DFT results

r²SCAN+D3 run on HfLi2O6Te (R3) finished: ΔEf = -2.40 eV per atom
rev-vdW-DF2 run on Cl5Sb (P63/mmc) finished: ΔEf = -0.76 eV per atom
DFT (r2SCAN) run on Be3CaO4 (Ama2) finished: ΔEf = -2.97 eV per atom
DFT (r2SCAN) run on CaFeO3 (Im-3) finished: ΔEf = -2.26 eV per atom
DFT (r2SCAN) run on AgGdPd6 (P4/mmm) finished: ΔEf = -0.42 eV per atom
r²SCAN+rVV10 run on BaF12P2 (Pa-3) finished: ΔEf = -3.20 eV per atom
DFT (r2SCAN) run on Ca4Pd3Si13 (P4mm) finished: ΔEf = -0.40 eV per atom
DFT (r2SCAN) run on Pb2Rh3Sr (P6/mmm) finished: ΔEf = -0.30 eV per atom
r²SCAN+U run on Li3Mn3Na2O8 (P2/m) finished: ΔEf = -2.02 eV per atom
optB86b-vdW run on 1T-S2Zr finished: ΔEf = -1.64 eV per atom; vs experimental value: formation enthalpy -577.39 kJ/mol (α, 298 K)
r²SCAN+rVV10 run on NaCuCr2Se4 (R3m) finished: ΔEf = -0.83 eV per atom
DFT (r2SCAN) run on Ba3MoO6 (R-3) finished: ΔEf = -2.75 eV per atom
DFT-PBE run on BrNSr2 (R-3m) finished: ΔEf = -1.29 eV per atom
r²SCAN+rVV10 run on Ag2HgSe4Sn (I-4) finished: ΔEf = -0.27 eV per atom
DFT-PBE run on Mn5Si3-type Nb5Si3 finished: ΔEf = -0.59 eV per atom; vs experimental value: Nb5Si3 (I4/mcm): formation enthalpy -451.87 kJ/mol (298 K)
hybrid DFT (HSE06) run on chalcopyrite CuInSe2 finished: ΔEf = -0.60 eV per atom; vs experimental value: formation enthalpy -200 kJ/mol